First-principles data

* ScRu2Sb (space group Fm-3m): DFT (r2SCAN) permittivity at 633 nm (ε1) 20, permittivity at 633 nm (ε2) 26
* Sr2Ir2GaSi (space group P4mm): DFT (r2SCAN) permittivity at 633 nm (ε1) -0.55, permittivity at 633 nm (ε2) 12
* HfPtRh (space group P6₃/mmc): DFT (r2SCAN) permittivity at 633 nm (ε1) 15, permittivity at 633 nm (ε2) 25
* Ag₃As₂Ba (space group C2/m): DFT (r2SCAN) permittivity at 633 nm (ε1) 11, permittivity at 633 nm (ε2) 12
* Al₃Zn (space group Cmmm): DFT (r2SCAN) permittivity at 633 nm (ε1) -43, permittivity at 633 nm (ε2) 39
* PdS₈Ti₄ (space group R3̄m): DFT (r2SCAN) permittivity at 633 nm (ε1) 5.9, permittivity at 633 nm (ε2) 9.1
* Ga₃RhY₃ (space group C2/m): DFT (r2SCAN) permittivity at 633 nm (ε1) -0.69, permittivity at 633 nm (ε2) 16
* Al₄SrY (space group F4̄3m): DFT (r2SCAN) permittivity at 633 nm (ε1) 0.94, permittivity at 633 nm (ε2) 25